Formula & Space group & System & Functional & Remark & Result \\
\hline
Bi$_{4}$As$_{2}$S$_{3}$ & P-3m1 & $\mathrm{Li_{i}}$ & a hydrogen-like model (on r2SCAN+rVV10's band mass) & a hydrogen-like estimate & donor ionization energy 0.00 eV; deepest defect level measured from the nearest band edge 0.00 eV \\
beta-Y2Si2O7 & C2/m & interstitial Se & r2SCAN, against HSE06's band edges & - & donor ionization energy 3.78 eV; acceptor level position above E$_{v}$ 3.87 eV; deepest defect level measured from the nearest band edge 2.82 eV \\
sinoite (Si$_{2}$ON$_{2}$) & - & $\mathrm{Mg_{i}}$ & r2SCAN, against HSE06's band edges & - & donor ionization energy 1.75 eV; acceptor level position above E$_{v}$ 4.86 eV; deepest defect level measured from the nearest band edge 1.78 eV \\
hatchite (TlAgPbAs$_{2}$S$_{5}$) & - & $\mathrm{Sn_{As}}$ & r2SCAN+rVV10, against HSE06's band edges & - & donor ionization energy 1.30 eV; acceptor level position above E$_{v}$ 0.82 eV; deepest defect level measured from the nearest band edge 0.82 eV \\
MgGeP$_{2}$ & I-42d & $\mathrm{Si_{P}}$ & r2SCAN, against HSE06's band edges & - & donor ionization energy 1.88 eV; deepest defect level measured from the nearest band edge 1.00 eV; acceptor level position above E$_{v}$ 1.00 eV; classical carrier capture barrier ΔE$_{b}$ 0.83 eV; E$_{peak}$ of the acceptor emission 0.87 eV \\
wurtzite InP & - & $\mathrm{Cd_{i}}$ & r2SCAN+rVV10, against HSE06's band edges & - & donor ionization energy 0.26 eV; deepest defect level measured from the nearest band edge 0.66 eV \\
BeSnAsP & Cc & Sb on Sn's site & r2SCAN, against HSE06's band edges & - & donor ionization energy 0.23 eV; deepest defect level measured from the nearest band edge 0.23 eV; defect PL peak position 1.08 eV; classical carrier capture barrier ΔE$_{b}$ 3.21 eV \\
ordered AlSb$_{0.5}$As$_{0.5}$ & I-42d & $\mathrm{Ti_{Al}}$ & r2SCAN+rVV10, against HSE06's band edges & - & donor ionization energy 1.18 eV; acceptor level position above E$_{v}$ 1.38 eV; deepest defect level measured from the nearest band edge 0.65 eV \\
Bi$_{2}$Se$_{3}$ & C2/m & $\mathrm{Al_{i}}$ & a hydrogen-like model (on r2SCAN+rVV10's band mass) & a hydrogen-like estimate & donor ionization energy 0.00 eV; deepest defect level measured from the nearest band edge 0.02 eV \\
wurtzite-stannite Cu2HgGeS4 & Pmn21 & interstitial P & r2SCAN, against HSE06's band edges & - & donor ionization energy 0.67 eV; acceptor level position above E$_{v}$ 1.08 eV; deepest defect level measured from the nearest band edge 0.51 eV \\
δ′-SrSiO$_{3}$ & - & $\mathrm{F_{i}}$ & r2SCAN, against HSE06's band edges & - & donor ionization energy 4.81 eV; acceptor level position above E$_{v}$ 1.70 eV; deepest defect level measured from the nearest band edge 1.70 eV \\
Zn3TeS2 & Cc & interstitial Mg & r2SCAN, against HSE06's band edges & - & donor ionization energy 0.85 eV; deepest defect level measured from the nearest band edge 0.87 eV \\
monoclinic AlNbO$_{4}$ & - & $\mathrm{Pd_{Al}}$ & r2SCAN, against HSE06's band edges & - & donor ionization energy 2.23 eV; acceptor level position above E$_{v}$ 3.73 eV; deepest defect level measured from the nearest band edge 2.23 eV \\
MgGeO$_{3}$ & Pbca & $\mathrm{Sb_{Ge}}$ & r2SCAN, against HSE06's band edges & - & donor ionization energy 1.87 eV; acceptor level position above E$_{v}$ 3.58 eV; deepest defect level measured from the nearest band edge 1.87 eV \\
CaSi$_{2}$B$_{2}$O$_{8}$ & Pnma & $\mathrm{Fe_{i}}$ & r2SCAN, against HSE06's band edges & - & donor ionization energy 1.94 eV; acceptor level position above E$_{v}$ 5.73 eV; deepest defect level measured from the nearest band edge 3.25 eV \\
Zn$_{2}$SiO$_{4}$ phase IV & - & $\mathrm{Ru_{Si}}$ & r2SCAN, against HSE06's band edges & - & donor ionization energy 1.91 eV; acceptor level position above E$_{v}$ 3.99 eV; deepest defect level measured from the nearest band edge 1.91 eV \\
MgSn$_{2}$O$_{5}$ & Cmcm & $\mathrm{Sb_{Sn}}$ & r2SCAN, against HSE06's band edges & - & donor ionization energy 0.28 eV; deepest defect level measured from the nearest band edge 0.28 eV \\
ordered BeGe$_{0.5}$Si$_{0.5}$N$_{2}$ & I-4 & $\mathrm{Cu_{Be}}$ & r2SCAN, against HSE06's band edges & - & donor ionization energy 3.76 eV; depth of the deepest energy level introduced by copper 2.25 eV; acceptor level position above E$_{v}$ 2.47 eV \\
wurtzite-derived ZnTiN$_{2}$ & - & $\mathrm{In_{Ti}}$ & r2SCAN, against HSE06's band edges & - & donor ionization energy 3.01 eV; acceptor level position above E$_{v}$ 0.53 eV; deepest defect level measured from the nearest band edge 0.53 eV \\
ZnIn2GeN4 & I-42m & Cu on In's site & r2SCAN, against HSE06's band edges & - & donor ionization energy 0.91 eV; acceptor level position above E$_{v}$ 1.30 eV; deepest defect level measured from the nearest band edge 0.62 eV \\
BaSn2S3 & P21/m & interstitial Ag & r2SCAN+rVV10, against HSE06's band edges & - & donor ionization energy 0.48 eV; acceptor level position above E$_{v}$ 1.37 eV; deepest defect level measured from the nearest band edge 0.48 eV \\
Cu2BeSnSe4 & I-4 & interstitial H & r2SCAN, against HSE06's band edges & - & donor ionization energy 0.13 eV; deepest defect level measured from the nearest band edge 0.13 eV; acceptor level position above E$_{v}$ 1.07 eV; ΔE$_{form}$(H_i, q = +1) at the VBM 1.06 eV \\
ordered BeSn$_{0.5}$Si$_{0.5}$As$_{2}$ & I-4 & $\mathrm{Bi_{Sn}}$ & r2SCAN, against HSE06's band edges & - & donor ionization energy 0.68 eV; acceptor level position above E$_{v}$ 1.07 eV; deepest defect level measured from the nearest band edge 0.64 eV \\
ZnTe & P6$_{4}$22 & $\mathrm{Cu_{i}}$ & a hydrogen-like model (on r2SCAN+rVV10's band mass) & a hydrogen-like estimate & donor ionization energy 0.01 eV; deepest defect level measured from the nearest band edge 0.01 eV \\
vysotskite (PdS) & P42/m & In on Pd's site & a hydrogen-like model (on r2SCAN's band mass) & a hydrogen-like estimate & donor ionization energy 0.02 eV; deepest defect level measured from the nearest band edge 0.02 eV \\
YMoN$_{3}$ & C2/c & $\mathrm{Sb_{Mo}}$ & r2SCAN, against HSE06's band edges & - & donor ionization energy 1.55 eV; acceptor level position above E$_{v}$ 1.43 eV; deepest defect level measured from the nearest band edge 1.43 eV \\
ordered Cd$_{0.75}$Zn$_{0.25}$Te & I-42m & $\mathrm{Cu_{i}}$ & a hydrogen-like model (on r2SCAN's band mass) & a hydrogen-like estimate & donor ionization energy 0.01 eV; deepest defect level measured from the nearest band edge 0.01 eV \\
ordered Mg$_{0.25}$Hg$_{0.25}$Zn$_{0.5}$Se & I-42m & $\mathrm{O_{i}}$ & r2SCAN+rVV10, against HSE06's band edges & - & donor ionization energy 1.90 eV; acceptor level position above E$_{v}$ 1.62 eV; deepest defect level measured from the nearest band edge 0.36 eV \\
Bi2(SeO3)2(SeO4) & C2/c & Ge on Bi's site & r2SCAN, against HSE06's band edges & - & donor ionization energy 2.48 eV; acceptor level position above E$_{v}$ 2.52 eV; deepest defect level measured from the nearest band edge 2.48 eV; defect PL peak position 1.18 eV; classical carrier capture barrier ΔE$_{b}$ 0.20 eV \\
hexagonal GeSb$_{4}$Te$_{7}$ & P-3m1 & $\mathrm{Na_{i}}$ & a hydrogen-like model (on r2SCAN+rVV10's band mass) & a hydrogen-like estimate & donor ionization energy 0.00 eV; deepest defect level measured from the nearest band edge 0.00 eV \\
MgTa2N4 & Cmcm & interstitial Cl & a hydrogen-like model (on r2SCAN's band mass) & a hydrogen-like estimate & donor ionization energy 0.00 eV; deepest defect level measured from the nearest band edge 0.00 eV \\
chalcopyrite CdGeAs$_{2}$ & - & $\mathrm{Li_{i}}$ & a hydrogen-like model (on r2SCAN's band mass) & a hydrogen-like estimate & donor ionization energy 0.00 eV; deepest defect level measured from the nearest band edge 0.00 eV \\